{"compound": "As substituting for Si at the Σ3 (112)[1-10] symmetric tilt grain boundary in diamond-cubic Si", "system": "substituting on the most compressed Si site, charge +1, one solute atom per 1.45 nm²", "method": "r2SCAN", "remark": "not checked against measurements; no finite-size charge correction", "segregation energy relative to a substitutional site in bulk Si (negative = favorable segregation) [eV]": -0.18}